AcS2 (#62) by DFT-r2SCAN → V/N 25.5 Å³ per atom
YSi5 (#2) by DFT-r2SCAN → V/N 20.6 Å³ per atom
Rh2LiO4 spinel by DFT-PBEsol → V/N 10.8 Å³ per atom
Co3Ag3Sb4 (P4/mmm) by r2SCAN+rVV10 → V/N 18.9 Å³ per atom
Nb5O7 (#65) by DFT-r2SCAN → V/N 12.2 Å³ per atom
MnCdSe2 (#33) by r2SCAN+rVV10 → V/N 26.5 Å³ per atom
Ru3TiO6 (#191) by r2SCAN+U → V/N 13.3 Å³ per atom
Cu11O16As2 (#2) by DFT-r2SCAN → V/N 10.8 Å³ per atom
HfPdBi2O6 (#14) by r2SCAN+rVV10 → V/N 13.7 Å³ per atom
AgGeF3 (#205) by DFT-r2SCAN → V/N 18.3 Å³ per atom
NiZn2O4 (#91) by r2SCAN+U → V/N 10.0 Å³ per atom
MoScN3 (#12) by DFT-r2SCAN → V/N 12.8 Å³ per atom